DFT results

CuLuPbSe<sub>3</sub> (space group Cmcm) / r²SCAN / density-of-states mass of the electrons 2.031 mₑ / electron mass in the lightest direction 0.42 mₑ / electron mass in the heaviest direction 0.726 mₑ / electrons' distance to the next band at their edge 0.85 eV / density-of-states mass of the holes 1.284 mₑ / hole mass in the lightest direction 0.448 mₑ
GeAsTe<sub>4</sub>I<sub>3</sub> (space group P3m1) / r2SCAN+D4 / density-of-states mass of the electrons 0.44 mₑ / electrons' least distance to the next band, among the states near their edge 0.25 eV / electron mass in the lightest direction 0.26 mₑ / electron mass in the heaviest direction 4.85 mₑ / electrons' distance to the next band at their edge 0.40 eV / density-of-states mass of the holes 5.60 mₑ
AgP<sub>8</sub>I (space group P2<sub>1</sub>/m) / r²SCAN / density-of-states mass of the electrons 0.35 mₑ / electron mass in the lightest direction 0.13 mₑ / electron mass in the heaviest direction 0.99 mₑ / electrons' distance to the next band at their edge 0.39 eV / density-of-states mass of the holes 0.88 mₑ / hole mass in the lightest direction 0.12 mₑ
CrCl<sub>2</sub> (space group Pnnm) / r2SCAN+rVV10 / density-of-states mass of the electrons 15.62 mₑ / electron mass in the lightest direction 1.37 mₑ / electrons' distance to the next band at their edge 0.04 eV / density-of-states mass of the holes 12.93 mₑ / hole mass in the lightest direction 6.79 mₑ / hole mass in the heaviest direction 18.86 mₑ
VNbS<sub>6</sub> (space group P-1) / r2SCAN+rVV10 / density-of-states mass of the electrons 1.95 mₑ / electron mass in the lightest direction 0.36 mₑ / electron mass in the heaviest direction 14.75 mₑ / electrons' distance to the next band at their edge 0.14 eV / density-of-states mass of the holes 6.64 mₑ / hole mass in the lightest direction 1.63 mₑ
CdZnO<sub>4</sub>H<sub>4</sub> (space group P-3m1) / r2SCAN+rVV10 / density-of-states mass of the electrons 0.35 mₑ / electron mass in the lightest direction 0.31 mₑ / electron mass in the heaviest direction 0.46 mₑ / electrons' distance to the next band at their edge 2.80 eV / density-of-states mass of the holes 4.91 mₑ / hole mass in the lightest direction 1.06 mₑ
AgSrP (space group P6<sub>3</sub>/mmc) / r2SCAN+rVV10 / density-of-states mass of the electrons 2.14 mₑ / electron mass in the lightest direction 0.40 mₑ / electron mass in the heaviest direction 1.92 mₑ / electrons' distance to the next band at their edge 0.11 eV / density-of-states mass of the holes 0.39 mₑ / hole mass in the lightest direction 0.14 mₑ
Tl4SeCl2 (space group I-42d) / r2SCAN+rVV10 / density-of-states mass of the electrons 0.81 mₑ / electron mass in the lightest direction 0.31 mₑ / electron mass in the heaviest direction 0.36 mₑ / electrons' distance to the next band at their edge 0.81 eV / density-of-states mass of the holes 2.13 mₑ / hole mass in the lightest direction 0.64 mₑ
W2MoTe2Se4 (space group Amm2) / r2SCAN+D4 / density-of-states mass of the electrons 0.80 mₑ / electrons' least distance to the next band, among the states near their edge 0.42 eV / electron mass in the lightest direction 0.69 mₑ / electron mass in the heaviest direction 0.81 mₑ / electrons' distance to the next band at their edge 0.59 eV / density-of-states mass of the holes 2.32 mₑ
MgZn2N2 (space group P-3m1) / r²SCAN / density-of-states mass of the electrons 0.11 mₑ / electron mass in the lightest direction 0.11 mₑ / electron mass in the heaviest direction 0.12 mₑ / electrons' distance to the next band at their edge 3.11 eV / density-of-states mass of the holes 2.01 mₑ / hole mass in the lightest direction 0.84 mₑ
GeSiAsH (space group Pnma) / r2SCAN+D4 / density-of-states mass of the electrons 0.76 mₑ / electrons' least distance to the next band, among the states near their edge 0.00 eV / electron mass in the lightest direction 0.15 mₑ / electron mass in the heaviest direction 1.04 mₑ / electrons' distance to the next band at their edge 0.00 eV / density-of-states mass of the holes 0.78 mₑ
Zn<sub>5</sub>Mg<sub>13</sub>Te<sub>6</sub>O<sub>36</sub> (space group P1) / r²SCAN / density-of-states mass of the electrons 0.39 mₑ / electron mass in the lightest direction 0.39 mₑ / electron mass in the heaviest direction 0.41 mₑ / electrons' distance to the next band at their edge 1.23 eV / density-of-states mass of the holes 5.21 mₑ / hole mass in the lightest direction 3.34 mₑ
ZnCu<sub>2</sub>GeSe<sub>4</sub> (space group I-4) / r²SCAN / density-of-states mass of the electrons 0.07 mₑ / electron mass in the lightest direction 0.07 mₑ / electron mass in the heaviest direction 0.08 mₑ / electrons' distance to the next band at their edge 1.62 eV / density-of-states mass of the holes 0.82 mₑ / hole mass in the lightest direction 0.52 mₑ
CuTe<sub>2</sub>I (space group P2<sub>1</sub>/c) / r2SCAN+rVV10 / density-of-states mass of the electrons 1.47 mₑ / electron mass in the lightest direction 0.72 mₑ / electron mass in the heaviest direction 3.54 mₑ / electrons' distance to the next band at their edge 0.55 eV / density-of-states mass of the holes 5.30 mₑ / hole mass in the lightest direction 1.09 mₑ
BiSCl (space group Pnma) / r²SCAN / density-of-states mass of the electrons 1.54 mₑ / electron mass in the lightest direction in r2SCAN 0.31 mₑ / electron mass in the heaviest direction 1.42 mₑ / electrons' distance to the next band at their edge 0.51 eV / density-of-states mass of the holes 4.34 mₑ / hole mass in the lightest direction 1.18 mₑ
Ag<sub>3</sub>SI (space group R3) / r2SCAN+rVV10 / density-of-states mass of the electrons 0.20 mₑ / electron mass in the lightest direction 0.21 mₑ / electron mass in the heaviest direction 0.21 mₑ / electrons' distance to the next band at their edge 1.76 eV / density-of-states mass of the holes 5.08 mₑ / hole mass in the lightest direction 1.25 mₑ
TeO<sub>2</sub> (space group P2<sub>1</sub>/c) / r²SCAN / density-of-states mass of the electrons 0.87 mₑ / electron mass in the lightest direction 0.38 mₑ / electron mass in the heaviest direction 1.72 mₑ / electrons' distance to the next band at their edge 0.51 eV / density-of-states mass of the holes 1.80 mₑ / hole mass in the lightest direction 0.87 mₑ
TiBi<sub>12</sub>O<sub>20</sub> (space group I23) / r²SCAN / density-of-states mass of the electrons 1.54 mₑ / electron mass in the lightest direction 0.72 mₑ / electron mass in the heaviest direction 0.72 mₑ / electrons' distance to the next band at their edge 0.00 eV / density-of-states mass of the holes 2.80 mₑ / hole mass in the lightest direction 1.37 mₑ
TlI (space group Cmcm) / r2SCAN+rVV10 / density-of-states mass of the electrons 0.56 mₑ / electron mass in the lightest direction 0.25 mₑ / electron mass in the heaviest direction 0.34 mₑ / electrons' distance to the next band at their edge 0.63 eV / density-of-states mass of the holes 1.04 mₑ / hole mass in the lightest direction 0.34 mₑ
HgSi2O4 (space group F-43m) / r²SCAN / density-of-states mass of the electrons 1.85 mₑ / electron mass in the lightest direction 0.73 mₑ / electron mass in the heaviest direction 0.73 mₑ / electrons' distance to the next band at their edge 2.08 eV / density-of-states mass of the holes 11.41 mₑ / hole mass in the lightest direction 2.41 mₑ
6H-SiC (space group P63mc) / r2SCAN+rVV10 / density-of-states mass of the electrons 1.87 mₑ / electron mass in the lightest direction 0.36 mₑ / electron mass in the heaviest direction 2.01 mₑ / electrons' distance to the next band at their edge 0.22 eV / density-of-states mass of the holes 2.34 mₑ / hole mass in the lightest direction 1.16 mₑ; vs lab value: electron mass 0.69 m_e (6H), hole mass 1 m_e (6H)
AuK (space group Fm-3m) / r²SCAN / density-of-states mass of the electrons 1.087 mₑ / electron mass in the lightest direction 0.362 mₑ / electron mass in the heaviest direction 0.362 mₑ / electrons' distance to the next band at their edge 3.34 eV / density-of-states mass of the holes 14.615 mₑ / hole mass in the lightest direction 2.686 mₑ
SnSrS<sub>3</sub> (space group Pnma) / r2SCAN+rVV10 / density-of-states mass of the electrons 1.26 mₑ / electron mass in the lightest direction 0.32 mₑ / electron mass in the heaviest direction 1.52 mₑ / electrons' distance to the next band at their edge 0.24 eV / density-of-states mass of the holes 3.15 mₑ / hole mass in the lightest direction 0.65 mₑ
Zn<sub>2</sub>TeI<sub>2</sub> (space group I-4m2) / r2SCAN+rVV10 / density-of-states mass of the electrons 0.22 mₑ / electron mass in the lightest direction 0.21 mₑ / electron mass in the heaviest direction 0.24 mₑ / electrons' distance to the next band at their edge 1.11 eV / density-of-states mass of the holes 2.19 mₑ / hole mass in the lightest direction 0.66 mₑ